With transition-state theory on RPBE//r2SCAN+rVV10, we obtain for the etch step (*O)2SiF2 + HCl(g) → (*O)SiClF2 + *OH (HCl breaking the Si-O back bond; once the site has reacted with 1 HF) on amorphous SiO2 surface bearing 4.1 OH per square nanometre (at a site where one Si atom starts bonded to F at 1.57, F at 1.58, O at 1.59, O at 1.61 Å, 1.45 nm² cell) (remark: r2SCAN+rVV10 missed its lab check on barriers; one patch of a glass that a learned potential made; one site of one small amorphous model; the surface is metastable, as it has a lower form) a log10 of the rate per vacant site in s⁻¹ for barrier crossing from the gas phase, 1 Torr and 25 °C of -21.0, a log10 of the rate per vacant site in s⁻¹ for barrier crossing from the gas phase, 1 Torr and 250 °C of -11.0 and a log10 of the rate per vacant site in s⁻¹ for barrier crossing from the gas phase, 1 Torr and 600 °C of -5.6.
With transition-state theory on rev-vdW-DF2//r2SCAN+rVV10, we obtain for the etch step Cl2(g) → Cl (on a further Si) + Cl (on its neighbour Si), with the surface's Si-Si and Si-Si and Si-H parted (the first reaction of Cl2 near the Si-Si back bond of (*Si)3SiH) on mono-H-terminated Si(111), one H per top-layer Si (1.15 nm² cell) (remark: r2SCAN+rVV10 missed its lab check on barriers; another bond may react more easily) a log10 of the rate per vacant site in s⁻¹ for barrier crossing from the gas phase, 1 Torr and 25 °C of -2.2, a log10 of the rate per vacant site in s⁻¹ for barrier crossing from the gas phase, 1 Torr and 250 °C of -0.2, a log10 of the rate per vacant site in s⁻¹ for barrier crossing from the gas phase, 1 Torr and 600 °C of 1.0, a base-10 logarithm of the forward rate constant in s⁻¹ at 25 °C, with the adsorbed state as the initial state of 4.1, a base-10 logarithm of the forward rate constant in s⁻¹ at 250 °C, with the adsorbed state as the initial state of 7.5 and a base-10 logarithm of the forward rate constant in s⁻¹ at 600 °C, with the adsorbed state as the initial state of 9.3.